DFT results

We ran HSE06 on Mg₂ZnO₃ (010) (space group Cmmm) (6.4 Å film) and found that its mean nearest-neighbour distance is 2.103 Å, its vertical distance between the film's topmost and bottommost nuclei is 4.250 Å and its shortest interatomic distance is 2.082 Å. When NaLi₂AgI₄ (100) (space group I-42m) (9.9 Å film) is calculated with PET-MAD-S 1.6+D3(BJ) (machine-learned potential), the surface energy is 0.41 J m⁻². When the (110) surface of V3PdCu (space group I4mm) (4.2 Å film) is calculated with HSE06, the calculated VBM–CBM gap is 0.00 eV. When LaPdAuAg (space group R3m) is calculated with PBEsol, the elastic constant C13 is 62.59 GPa, the elastic constant C33 is 105.2 GPa, the elastic constant C44 is 25.33 GPa, the VRH Poisson's ratio is 0.373, the vL (polycrystal) is 3.359 km/s and the shear sound speed (polycrystalline) is 1.512 km/s.